| compound | symmetry | method | density of electronic states g(E) within roughly 0.2 eV on either side of the Fermi level [states/eV per atom] |
|---|---|---|---|
| CdB4Ga | Pmmm | r²SCAN | 0.233 |